| compound | symmetry | method | remark | CBM effective mass [m0] |
|---|---|---|---|---|
| PbSnSTe | R3m | GGA-PBE | doubtful: the gap is so narrow that the bands may be inverted | 0.13 |